- monoclinic hafnia [P21/c], defect pair of a Lu atom occupying a Hf lattice site and a F atom occupying an O lattice site, charge -1, spin 1/2, on the O site with 3 Hf at a mean 2.08 Å, about C1 symmetry, nucleus: Hf with 7 O at 2.04 to 2.26 Å, 5.65 Å from the atom with the most spin: HSE (remark: hardly checked against measurements for such a metal; the orbital term is left out, and may be large; the isotropic part lacks core polarization) principal ¹⁷⁷Hf hyperfine value (smallest in size) 16.8 MHz, principal ¹⁷⁷Hf hyperfine value (middle in size) 17.9 MHz, principal ¹⁷⁷Hf hyperfine value (largest in size) 18.4 MHz